DFT results

## infinite-layer SrCuO2 (P4/mmm), Re substituting for Sr, 1 in 8
DFT-LDA results
DOS near E_F (about ±0.4 eV): 0.233 states/eV per atom
spin polarization near E_F: -5.08 %

## rhombohedral Mg3VRh4 (R-3m), Fe_Rh defect (next to 7 Mg, 6 Rh and 1 V), 1 out of 16
r²SCAN results
DOS near E_F (about ±0.4 eV): 0.466 states/eV per atom

## cubic TaCo4Ag (F-43m)
GGA-PBEsol results
DOS near E_F (about ±0.4 eV): 1.291 states/eV per atom
spin polarization near E_F: -46.49 %
maximum atom-resolved spin moment: 0.836 Bohr magnetons

## rhombohedral SnSbAs2 (R3m), Al_Sn defect, 1 out of 7
rVV10 results
DOS near E_F (about ±0.4 eV): 0.437 states/eV per atom